- ordered Sn0.4Si0.6 (I-4m2): HSE06 theoretical largest gap near EF 0.579 eV, theoretical HOMO-LUMO gap 0.579 eV
- ordered In0.75Ga0.25As (Amm2), germanium substitutional on arsenic (site 4 of 5), substitution level 1/16: LDA (remark: doubtful: it includes the strain energy of another functional's geometry) substitution energy 1.10 eV
- TiNbO4 (Pmma), (100) facet, 7.8 Å thick film: MACE-MPA-0 (machine-learned potential) surface formation energy 0.45 J/m^2
- ZnGePAs (I2_12_12_1): r2SCAN+D3(BJ) theoretical largest gap near EF 1.221 eV, theoretical HOMO-LUMO gap 1.221 eV